Calculated properties

ωB97X-D3(BJ) predicts that the protonolysis reaction MoF6(g) + N2H4(g) → Mo(NH2NH)F5(g) + HF(g) has an entropy of the singlet transition state relative to the separated reactants at 298 K and 1 bar of -163.7 J/(mol K) and a change in zero-point energy on going from the free reactants to the singlet transition state of 2.4 kJ/mol.
ωB97X-D3(BJ) gives the gas-phase addition reaction Ru[C(CH2)3](CO)2 + CH3OH → RuH(CH3O)[C(CH2)3](CO)2 (tmm: trimethylenemethane) an entropy of the singlet transition state relative to the separated reactants at 298 K and 1 bar of -172.1 J/(mol K) and a change in zero-point energy on going from the free reactants to the singlet transition state of -7.3 kJ/mol.